DFT results

[optB88-vdW//rev-vdW-DF2] MoOCl3* → MoOCl2* + Cl* on Mo(110) (remark: the same calculation in rev-vdW-DF2 missed its lab check; it probably has a faster way to split): activation energy from the adsorbed reactant = 0.18 eV, transition-state energy relative to the gas-phase reactant = -5.10 eV
[optB88-vdW//rev-vdW-DF2] the reaction RuO(acac)* → RuO* + acac* on Ru(10-11), acac: acetylacetonate (remark: the same calculation in rev-vdW-DF2 missed its lab check; DFT didn't follow the whole path): activation energy from the adsorbed reactant = 0.94 eV
[RPBE//rev-vdW-DF2] CH3CNHCH* → CH3CNHC* + H* on Rh(111): activation energy from the adsorbed reactant = 0.75 eV